With LAK on r2SCAN geometries, we obtain for an O atom (bonded to 4 Zn; 3.04 Å from the defect) at an O vacancy holding one H (charge +1; as H on metal; the missing O was bonded to 2 In and 2 Zn; nearest metals Zn at 2.0 Å, Zn at 2.0 Å, In at 2.2 Å, In at 2.9 Å and Zn at 3.2 Å) in indium zinc oxide (amorphous, 1 In per 5 Zn) (remark: such values missed their lab check; a learned potential made the glass; the sign means little, as η is near 1) a quadrupole coupling C_Q of ¹⁷O of -1.34 MHz.
With DFT-r2SCAN, we obtain for an O vacancy holding one H (charge 0; as H on metal; the missing O was bonded to 4 In; nearest metals In at 2.4 Å, In at 2.5 Å, In at 2.5 Å, In at 2.5 Å and In at 2.6 Å) in amorphous In2O3 (remark: not checked against measurements; a learned potential made the glass; it may ionize in a larger cell; this form is never the stable one in HSE06) a standard deviation of the whole ESR pattern from In, Ga and H hyperfine splittings of 341.0 mT, a standard deviation of the whole ESR pattern from In, Ga and H hyperfine splittings (without the nucleus that adds most) of 55.5 mT and a participation ratio of the spin (as a share of a cell of about 180 atoms) of 0.048.
Calculations on an O atom (bonded to 1 In and 2 Ga; to 2 In and 2 Ga without the defect; 4.00 Å from the defect) at interstitial H (charge -1; as a hydroxyl; nearest metals Ga at 2.6 Å, In at 2.7 Å, In at 2.9 Å, In at 2.9 Å and Ga at 2.9 Å) in indium gallium oxide (amorphous, 1 In per 1 Ga) with HSE06 on r2SCAN geometries (remark: such values missed their lab check; a learned potential made the glass; metals trap two of the electrons, and in HSE06 such forms are almost never as stable as charge +1) yield a quadrupole coupling C_Q of ¹⁷O of 4.19 MHz.
With r2SCAN with a full core hole, we obtain for the mean spectrum of 8 random O atoms in amorphous mixed oxide of indium, gallium and zinc in the atomic proportions 1:3:6 (quenched, defect-free, sample ID 8, 1 eV broadening applied, energy calibrant: measured ZnO peak) (remark: not checked against measurements; a learned potential made the glass) a peak cross-section of the O K-edge absorption (the only peak) of 1.01 Mb.
With HSE06 on r2SCAN+rVV10 geometries, we obtain for vacancy-compensated Ga-doped Pca2₁ ZrO₂, Ga on 6.25% of cation sites and vacancies on 1.56% of O sites ((111) thin film, in-plane biaxial strain +1%, one Zr₃₀Ga₂O₆₃ quasirandom supercell, homogeneous ferroelectric switching with the path passing through the tetragonal polymorph) (remark: not checked against measurements; the reversed state isn't stable) a barrier to reach the tetragonal phase of 12.7 meV per formula unit.
With r2SCAN+rVV10, we obtain for an O atom (bonded to C; one of 2 alike) of intact adsorbed dicobalt hexacarbonyl tert-butylacetylene on clean (100) facet of the cubic polymorph of TaN (distorted structure) (surface coverage 0.65 nm⁻²) (remark: the thin slab distorts; the surface is metastable, as it has a lower form; a lower magnetic state wasn't used; partly dissociated, with a bond stretched by over 18%) a bond length O-C of 1.15 Å and a height above the adsorbate-free surface's top heavy atom of 4.2 Å.
With rev-vdW-DF2, we obtain for the elementary step CH₃OH* → CH₃O* + H* on (CH₃)₃CN-covered Mo(110) with 2.9 preadsorbed (CH₃)₃CN per nm² (surface cell area 1.75 nm²) (remark: this method missed its lab check on clean surfaces' barriers; the clean surface's cell may differ in width) an energy of the transition state less that on the clean surface, both relative to the gas of 0.34 eV.
Calculations on the cadmium-scandium pair (Cd_Ga–Sc_Ga) in wurtzite GaN (charge 0, spin 1/2, about Cs symmetry, nucleus: N with 3 Ga at 1.95 Å and 1 Cd at 2.28 Å, with the most spin) with r2SCAN on HSE06 geometries yield a quadrupole coupling eQVzz/h of ¹⁴N of 2.34 MHz and a net spin on the atom (in its Voronoi cell) of 0.415 electrons.
With DFT-r2SCAN, we obtain for Ta diffusion along the Σ7 (21-30)[0001] symmetric tilt grain boundary in hcp Ru (remark: this method missed its lab check) an energy of the substitutional Ta above the most stable state of Ta there of 0.00 eV, an energy of the pair of substitutional Ta and a vacancy on Ru sites above the most stable state of Ta there of 1.28 eV and an energy of the Ta interstitial or interstitialcy above the most stable state of Ta there of 1.12 eV.
Calculations on the band of the symmetric C-H stretch of CH3 bonded to N (6 modes per cell) at the reacting site after the step O-H* + Mo(NMe2)4 → O-Mo(NMe2)3* + HNMe2 on α-cristobalite SiO2(101) with 4.9 single silanols per nm² (1.6 nm² cell) with rev-vdW-DF2 (remark: the product may have lower forms) yield a mean length of the stretching bonds of 1.108 Å.
Calculations on a regular Al–Sn bond near the a-Al₂O₃/SnO(001) interface (0.7 Å into the SnO from interface 1, total charge 0, reaction: Al-Sn + HF → Al-F + H-Sn) with HISS (remark: one path at one site in one model; may include a change elsewhere in the stack; more than one step, with one saddle converged; not checked against measurements) yield a forward barrier of 1.81 eV.
With DFT-r2SCAN, we obtain for an O atom (bonded to 2 Ga and 1 Zn; 2.86 Å from the defect) at an O vacancy (charge 0; the missing O was bonded to 3 Ga; nearest metals Ga at 1.5 Å, Ga at 1.6 Å, Ga at 2.1 Å, Ga at 3.6 Å and Ga at 3.7 Å) in gallium zinc oxide (amorphous, 5 Ga per 1 Zn) (remark: such values missed their lab check; a learned potential made the glass) a quadrupole coupling C_Q of ¹⁷O of 4.81 MHz and a field-gradient asymmetry η of 0.55.